Computed values

PbBiVO5 in C2/m was studied in HSE06, where its computed E_g (direct) equals 3.92 eV and its computed band gap with SOC equals 3.48 eV.
CrUSe4 in P2/m was studied in r2SCAN+rVV10, where its computed E_g (direct) equals 0.81 eV.
GaAl2P3 in Cc was studied in HSE06, where its computed E_g (direct) equals 2.63 eV, its computed band gap with SOC equals 2.26 eV, its volumetric mass density equals 2.93 g/cm3 and its formation energy with respect to competing phases equals 3 meV atom⁻¹.
Sr3V5O12 in Ia-3d was studied in r2SCAN+U, where its computed E_g (direct) equals 0.42 eV.
Within HSE06, SnGe2O6 in C2/c is found to have a computed E_g (direct) of 4.33 eV and a computed band gap with SOC of 4.22 eV.
Within HSE06, orthorhombic yttrium orthoaluminate is found to have a computed E_g (direct) of 7.36 eV.
Within HSE06, Cs2SCl6 in Fm-3m is found to have a computed E_g (direct) of 3.14 eV.
cubic spinel cadmium indate was studied in HSE06, where its computed E_g (direct) equals 2.61 eV.
Within HSEsol, Ca3MoO6 in P21/c is found to have a computed E_g (direct) of 4.13 eV, a volumetric mass density of 4.17 g/cm3 and a formation energy with respect to competing phases of 13 meV atom⁻¹.
Within HSE06, ScSbSe3 in Pnma is found to have a computed E_g (direct) of 1.72 eV.
Within HSE06, Zn2TiON2 in Cmc21 is found to have a computed E_g (direct) of 3.37 eV.
Ga4GeSb2Se in I-4 was studied in HSE06, where its computed E_g (direct) equals 0.89 eV and its computed band gap with SOC equals 0.73 eV.
SrLaFeSnO6 in Pc was studied in HSE06, where its computed E_g (direct) equals 3.82 eV, its volumetric mass density equals 6.49 g/cm3 and its formation energy with respect to competing phases equals 23 meV atom⁻¹.
Experimentally, TiO2 (P42/mnm) has a smallest direct gap of 3.2 eV (rutile) and a density of 4.25 g/cm³ (rutile, from X-ray cell). rutile titanium dioxide in P42/mnm was studied in HSE06, where its computed E_g (direct) equals 3.44 eV, its volumetric mass density equals 4.29 g/cm3 and its formation energy with respect to competing phases equals 31 meV atom⁻¹.
Rb2Ca(CO3)2 in R-3m was studied in HSE06, where its computed E_g (direct) equals 6.55 eV and its computed band gap with SOC equals 6.55 eV.
PbTi2O5 in Pmmn was studied in HSE06, where its computed E_g (direct) equals 3.98 eV and its computed band gap with SOC equals 3.74 eV.
Within HSE06, Tl2Cu2SnTe4 in Fmm2 is found to have a computed E_g (direct) of 0.94 eV and a computed band gap with SOC of 0.61 eV.
Within HSE06, CsTbZnSe3 in Cmcm (remark: 4f levels left out) is found to have a computed E_g (direct) of 3.07 eV and a computed band gap with SOC of 2.89 eV.
Within HSE06, Mg4Te3S in Pmm2 is found to have a computed E_g (direct) of 2.72 eV and a computed band gap with SOC of 2.54 eV.
Experimentally, LiInTe2 (I-42d) has a band gap of 1.5 eV (tetragonal, direct) and a band gap of 1.46 eV (chalcopyrite). chalcopyrite LiInTe2 in I-42d was studied in HSE06, where its computed E_g (direct) equals 2.26 eV and its computed band gap with SOC equals 1.97 eV.
As measured, As2Te2Se (amorphous) has an optical gap of 0.89 eV (optical absorption edge). Within HSE06, As2Te2Se in C2/m is found to have a computed E_g (direct) of 1.06 eV and a computed band gap with SOC of 0.91 eV.
Within HSE06, SrB4S7 in Pmn21 is found to have a computed E_g (direct) of 3.87 eV and a computed band gap with SOC of 3.86 eV.
Within HSE06, olivine-type CaYGaO4 in Pnma is found to have a computed E_g (direct) of 5.38 eV.
Within HSE06, (C5H9N4)(CH3O3S)·H2O in P-1 is found to have a computed E_g (direct) of 4.57 eV.
K4OBr2 in I4/mmm was studied in HSE06, where its computed E_g (direct) equals 2.20 eV.
Within HSE06, Gd12Al20O47S in P1 is found to have a computed E_g (direct) of 4.80 eV and a computed band gap with SOC of 4.79 eV.
SrCuScTe3 in Cmcm was studied in r2SCAN+rVV10, where its computed E_g (direct) equals 0.74 eV.
Within HSE06, alpha-hafnium molybdate is found to have a computed E_g (direct) of 4.76 eV and a computed band gap with SOC of 4.60 eV.
Ag3BiTe4 in P-1 was studied in r2SCANh, where its computed E_g (direct) equals 0.65 eV, its volumetric mass density equals 7.70 g/cm3 and its formation energy with respect to competing phases equals 43 meV atom⁻¹.
alpha-beryllium sulfate was studied in HSE06, where its computed E_g (direct) equals 9.52 eV.
Within HSE06, La4Ti5Te3O24 in P1 is found to have a computed E_g (direct) of 3.33 eV.
LiInGe2O6 in C2/c was studied in HSE06, where its computed E_g (direct) equals 4.64 eV and its computed band gap with SOC equals 4.43 eV.